DFT results

We ran hybrid DFT (HSE06) on W on In's site next to a vacancy of In in InGaZnO4 (P2/m) (Ga and Zn ordered in rows, charge +1, spin 1/2, on the In site with 6 O at a mean 2.19 Å and the In site with 6 O at a mean 2.19 Å, about C1 symmetry, nucleus: W with 6 O at 1.80 to 2.17 Å, part of the defect, 5.23 Å from the atom with the most spin) (remark: transition-metal guests' couplings missed their lab check; the isotropic part lacks core polarization; in a test radical the isotropic part was over 25% off the all-electron value) and found that its anisotropic ¹⁸³W hyperfine coupling constant b (A∥ = a + 2b) is 0.03 MHz.